DFT results

| crystal | symmetry | case | theory | remark | result |
|---|---|---|---|---|---|
| monoclinic GaNbO<sub>4</sub> (gallium niobate) | C2/m | W atom occupying a Nb lattice site | HSE06 | further charges may be stable | E(+1/0) - E<sub>VBM</sub> 3.98 eV; E<sub>CBM</sub> - E(+1/0) 1.14 eV |
| α-quartz SiO2 | P3221 | C on O's site next to Zr on Si's site | PBE0 | C_O–Zr_Si(-1) has rearranged away from the named sites | E(0/−1) - E<sub>VBM</sub> 4.45 eV |
| cubic Cd7 Mg1 Te8 | F-43m | antisite Cd on the Te sublattice, Wyckoff 16e, x = 0.62, y = 0.62, z = 0.62 | HSE06 | - | E(+2/+1) - E<sub>VBM</sub> 1.14 eV; E<sub>CBM</sub> - E(+2/+1) 0.62 eV; E(+1/0) - E<sub>VBM</sub> 1.21 eV; E<sub>CBM</sub> - E(+1/0) 0.55 eV; E(0/−1) - E<sub>VBM</sub> 1.73 eV; E<sub>CBM</sub> - E(0/−1) 0.03 eV |
| orthorhombic Si<sub>2</sub>N<sub>2</sub>O (disilicon dinitride oxide) | Cmc2<sub>1</sub> | antisite O on the N sublattice | HSE06 | some electrons of O_N(-3) may be the host's own | E(−1/−3) - E<sub>VBM</sub> 6.20 eV; E<sub>CBM</sub> - E(−1/−3) 0.41 eV |
| Al7BN8 | Cm | N vacancy, site 2a at 0.42 0 0.67 | HSE06 | - | E(0/−1) - E<sub>VBM</sub> 4.42 eV; E<sub>CBM</sub> - E(0/−1) 0.64 eV |
| CaGeO3 wollastonite | P-1 | interstitial O | HSE06 | - | E(+2/+1) - E<sub>VBM</sub> 1.24 eV; E<sub>CBM</sub> - E(+2/+1) 4.25 eV; E(+1/0) - E<sub>VBM</sub> 1.76 eV; E<sub>CBM</sub> - E(+1/0) 3.74 eV; E(0/−2) - E<sub>VBM</sub> 2.86 eV; E<sub>CBM</sub> - E(0/−2) 2.63 eV |
| Ba2Al2O5 | Imma | O vacancy, site 4c at 0.25 0.25 0.25 | r2SCAN with HSE06 band edges | further charges may be stable; The perfect crystal gains by a distortion that a defect or a carrier set off in another calculation, so it is probably unstable at 0 K, and these numbers are for the undistorted form; From another starting structure this defect rearranged the whole cell, so a lower form exists, its energies are upper limits, and its levels may be wrong | E(+2/+1) - E<sub>VBM</sub> 1.90 eV; E<sub>CBM</sub> - E(+2/+1) 2.27 eV; E(+1/0) - E<sub>VBM</sub> 2.39 eV; E<sub>CBM</sub> - E(+1/0) 1.78 eV |
| orthorhombic silicon disulfide | Ibam | P atom occupying a Si lattice site | HSE06 | - | E(+1/0) - E<sub>VBM</sub> 2.21 eV; E<sub>CBM</sub> - E(+1/0) 1.63 eV; E(0/−1) - E<sub>VBM</sub> 2.33 eV; E<sub>CBM</sub> - E(0/−1) 1.51 eV |